Computed values

- antimonselite (Sb2Se3), Sb-site C, Wyckoff 4c, x = 0.36, y = 0.25, z = 0.96: DD-RSH-CAM (+1/0) CTL above the VBM 0.97 eV, (+1/0) CTL below the CBM 0.41 eV, (0/−1) CTL above the VBM 1.30 eV, (0/−1) CTL below the CBM 0.09 eV
- ScAgP2S6 [P-31c, #163], S-site Br: HSE06 (remark: further charges may be stable) (+1/−1) CTL above the VBM 1.63 eV, (+1/−1) CTL below the CBM 1.33 eV
- 24R-SiC, C monovacancy, Wyckoff position 3a (0, 0, 0.24): r2SCAN with HSE06 band edges (+2/+1) CTL above the VBM 1.49 eV, (+2/+1) CTL below the CBM 1.12 eV, (+1/0) CTL above the VBM 1.80 eV, (+1/0) CTL below the CBM 0.81 eV
- Bi2TbO4Br [P4/mmm, #123], Tb-site Zr: HSE06 (remark: 4f levels left out) (+1/0) CTL above the VBM 2.27 eV, (+1/0) CTL below the CBM 0.00 eV
- CdMgSi2As4 [I-4, #82], H interstitial: HSE06 (+1/−1) CTL above the VBM 1.11 eV, (+1/−1) CTL below the CBM 0.77 eV
- orthorhombic GeS [Pnma, #62], Ge-site Ga: DD-RSH-CAM (+1/0) CTL above the VBM 0.49 eV, (+1/0) CTL below the CBM 1.15 eV, (0/−1) CTL above the VBM 0.74 eV, (0/−1) CTL below the CBM 0.91 eV
- β-Si3N4 [P63/m], N on Si's site: HSE06 (+1/0) CTL above the VBM 1.17 eV, (+1/0) CTL below the CBM 4.60 eV, (0/−1) CTL above the VBM 2.35 eV, (0/−1) CTL below the CBM 3.42 eV, (−1/−2) CTL above the VBM 3.02 eV, (−1/−2) CTL below the CBM 2.75 eV
- AgYTe2 [P-421m, #113], antisite Y on the Ag sublattice: r2SCAN+rVV10 with HSE06 band edges (+2/+1) CTL above the VBM 1.00 eV, (+2/+1) CTL below the CBM 0.45 eV, (+1/0) CTL above the VBM 1.27 eV, (+1/0) CTL below the CBM 0.17 eV
- Mg2CaN2 [P-3m1, #164], N-site C: HSE06 (+3/+1) CTL above the VBM 0.03 eV, (+3/+1) CTL below the CBM 3.22 eV, (+1/0) CTL above the VBM 0.57 eV, (+1/0) CTL below the CBM 2.69 eV, (0/−1) CTL above the VBM 1.33 eV, (0/−1) CTL below the CBM 1.92 eV
- InMg2AgSe4 [I-42m, #121], Se monovacancy: DD-RSH-CAM (remark: further charges may be stable) (+2/0) CTL above the VBM 1.51 eV, (+2/0) CTL below the CBM 1.38 eV
- LaGaOS2 [Pbcm], S vacancy, site 4d at 0.34 0.51 0.25: r2SCAN with HSE06 band edges (remark: further charges may be stable) (+2/0) CTL above the VBM 1.55 eV, (+2/0) CTL below the CBM 1.48 eV
- ZrAc2Cs2Se6 [C2/m, #12], Ac-site Tm: r2SCAN+rVV10 with HSE06 band edges (remark: 4f levels left out) (+1/0) CTL above the VBM 0.51 eV, (+1/0) CTL below the CBM 2.17 eV
- V2MgAg2BaO8 [P-3, #147], Ag-site Ho: HSE06 (remark: 4f levels left out) (+2/+1) CTL above the VBM 2.90 eV, (+2/+1) CTL below the CBM 1.52 eV
- WZ InAs, In-site Zn: HSE06 (0/−1) CTL above the VBM 0.04 eV, (0/−1) CTL below the CBM 0.43 eV; vs expt.: InAs (F-43m): defect level above the valence band 10 meV (for Zn, acceptor), defect level above the valence band 25 meV (for Zn, acceptor)
- α-quartz GeO2, complex of Ge-site P and a Ge monovacancy: HSE06 (remark: P_Ge–v_Ge(-3) may not be converged; P_Ge–v_Ge can rearrange into a lower defect) (−1/−3) CTL above the VBM 4.25 eV, (−1/−3) CTL below the CBM 1.21 eV
- Bi6HfO16P2 [C2, #5], O-site Cl, Wyckoff 4c, x = 0.14, y = 0.46, z = 0.41: HSE06 (+1/−1) CTL above the VBM 3.52 eV, (+1/−1) CTL below the CBM 0.60 eV
- ZrHfO4 [Pc, #7], complex of Hf-site Si and an O interstitial, ordered arrangement of the alloy atoms: PBE0 (+2/0) CTL above the VBM 1.64 eV, (0/−2) CTL above the VBM 2.67 eV
- β-Ga2O3 [C2/m, #12], complex of Ga-site Ca and the H interstitial: PBE0 (+1/0) CTL above the VBM 0.86 eV
- cubic Y2O3 [Ia-3], Ge on Y's site next to a vacancy of O: r2SCAN (+3/+1) CTL above the VBM 1.91 eV, (+1/−1) CTL above the VBM 3.55 eV, (−1/−2) CTL above the VBM 3.82 eV, (−2/−3) CTL above the VBM 4.29 eV
- PtSi3P2 [P1, #1], P-site C, Wyckoff position 1a (0.94, 0.56, 0.6): r2SCAN with HSE06 band edges (0/−1) CTL above the VBM 0.01 eV, (0/−1) CTL below the CBM 1.00 eV
- In2TiO5 [Pnma], Nb on Ti's site: r2SCAN with HSE06 band edges (+1/0) CTL above the VBM 3.68 eV, (+1/0) CTL below the CBM 0.01 eV
- InLiK2As2 [Cmce, #64], K monovacancy, Wyckoff position 8e at (0.25, 0.18, 0.25): HSE06 (0/−1) CTL above the VBM 0.07 eV, (0/−1) CTL below the CBM 1.35 eV
- Sr2TeF2 [I4/mmm], N on Te's site: DD-RSH-CAM (+2/+1) CTL above the VBM 0.42 eV, (+2/+1) CTL below the CBM 3.47 eV, (+1/−1) CTL above the VBM 2.50 eV, (+1/−1) CTL below the CBM 1.39 eV
- SrCrO4 [I41/a], La on Sr's site: r2SCAN with HSE06 band edges (remark: further charges may be stable) (+1/0) CTL above the VBM 2.79 eV, (+1/0) CTL below the CBM 1.06 eV